DFT results

Formula	Space group	Theory	Result
P2S3	Pnma	SCAN+rVV10	hole eff. mass (directional harmonic avg.) 0.644 m_e
NbNi2Si2	Fmmm	HISS	calculated energy gap 0.0 eV